Computed values

Crystal, Symmetry, Case, Functional, Remark, Result, expt.
tetragonal SRO, "I4/mcm, No. 140", +3.6% uniaxial strain parallel to [100], DFT (PBEsol), -, calculated E_g 0.00 eV, "unstrained SrRuO3 (Pnma): band gap = 0 eV (a metal, no gap)"
hexagonal LiScTa, "P6₃/mmc, No. 194", -, PET-OMat-S (machine-learned potential), -, elastic constant C44 23.28 GPa, -
perovskite-type YRh3B, Pm-3m, -, DFT (r2SCAN), -, density of electronic states g(E) within roughly 0.2 eV on either side of the Fermi level 0.674 states/eV per atom; isotropic shear modulus μ (Hill approximation) 93.06 GPa; E_VRH 241.3 GPa; elastic constant C11 371.9 GPa; elastic constant C12 110.7 GPa; elastic constant C44 73.98 GPa, -
orthorhombic NaCuHBr₂, "Pmmm, No. 47", pressurized to 5 GPa, vdW-DF, -, density of electronic states g(E) within roughly 0.2 eV on either side of the Fermi level 0.256 states/eV per atom, -
tetragonal CoCu₂Al₃, "P4/mmm, No. 123", -, PET-OMat-S (machine-learned potential), -, lowest Γ-point phonon frequency excluding acoustic modes (imaginary reported as negative) 118.2 cm⁻¹, -
trigonal ordered Si₀.₅Ge₀.₂₅Sn₀.₂₅, "P3m1, No. 156", -0.75% uniaxial strain parallel to [11̄00], DFT (r2SCAN), -, density of electronic states g(E) within roughly 0.2 eV on either side of the Fermi level 0.056 states/eV per atom; strain-induced change in total energy 0.527 meV per atom; uniaxial stress (tension positive) -0.893 GPa, -
trigonal In₂GaSe₂S₂, "P3m1, No. 156", pressurized to 2 GPa, rSCAN, -, density of electronic states g(E) within roughly 0.2 eV on either side of the Fermi level 0.444 states/eV per atom, -
trigonal ordered In₀.₂₅Ga₀.₇₅Te, "P3m1, No. 156", (0001)-plane biaxial strain: +0.8%, PET-OMAD-S+D3(BJ) (machine-learned potential), -, volume per atom 29.3 Å3/atom, -
monoclinic SiGe₂Sb₄, "P2₁/m, No. 11", -, DFT (r2SCAN), -, density of electronic states g(E) within roughly 0.4 eV on either side of the Fermi level 0.343 states/eV per atom, -
γ-magnesium hydride, "Pbcn, No. 60", "(001)-plane biaxial strain: +2%, cell clamped out of plane", DFT (PBE), doubtful, electron effective mass m* 0.52 m_0, -
tetragonal SrSnBr₄, "P4/nmm, No. 129", pressurized to 4 GPa, r²SCAN+rVV10, -, electron effective mass m* 0.48 m_0, -
tetragonal ordered In₀.₅Sc₀.₅N, "P4/mmm, No. 123", -, LAK, -, volume per atom 12.4 Å3/atom, -
trigonal vanadium diselenide, "P3̄m1, No. 164", "(0001)-plane biaxial strain: +2.25%, cell clamped out of plane", DFT (LDA), -, net magnetization 0.00 μB per atom, -
orthorhombic ordered Si₁.₅Ge₀.₅C, "Imm2, No. 44", (001)-plane biaxial strain: -2%, DFT (PBE), doubtful, strain-induced change in total energy 7.574 meV per atom, -
hexagonal CsTaS₃, "P6₃mc, No. 186", (0001)-plane biaxial strain: +2%, DFT (PBEsol), -, volume per atom 28.0 Å3/atom, -
rhombohedral KVSe₂, "R3m, No. 160", -, DFT (PBEsol), -, volume per atom 22.9 Å3/atom, -
HfFe4As2, P42/mnm, -, DFT (PBE), -, formation energy -0.34 eV atom⁻¹, -
hexagonal Eu₄Ag₃InAs₄, "P6̄m2, No. 187", pressurized to 1 GPa, DFT (LDA), -, volume per atom 21.7 Å3/atom, -
α-quartz SiO2, P3221, +3% uniaxial strain along [1-100], Tersoff (force field), -, strain-induced change in total energy 3.109 meV per atom; uniaxial stress (tension positive) 2.503 GPa, -
hexagonal TaWSe₂Te₂, "P6̄m2, No. 187", (0001)-plane biaxial strain: +1.5%, DFT (LDA), -, density of electronic states g(E) within roughly 0.2 eV on either side of the Fermi level 0.792 states/eV per atom, -
orthorhombic sodium antimonide, "Pmm2, No. 25", -, DFT (PBE), doubtful, density of electronic states g(E) within roughly 0.2 eV on either side of the Fermi level 0.228 states/eV per atom; Fermi-surface average of v_F 6.581 10⁵ m/s, -
tetragonal Ta₃W₂Pt₅, "P4/mmm, No. 123", (001)-plane biaxial strain: -0.75%, PET-OMAD-S (machine-learned potential), -, volume per atom 15.3 Å3/atom, -
LiNbO3-type manganese metastannate, -, (0001)-plane biaxial strain: -4.5%, DFT (PBE), -, net magnetization 0.00 μB per atom, -
orthorhombic Fe₅Ni₃, "C222, No. 21", (001)-plane biaxial strain: +1%, DFT (PBEsol), -, unit-cell parameter a 4.978 Å; b lattice parameter 7.247 Å; cell parameter along the c axis 4.907 Å; mass per unit volume 8.543 g/cm^3; average nearest-neighbor distance 2.436 Å; shortest center-to-vertex distance in the Ni coordination polyhedron 2.419 Å, -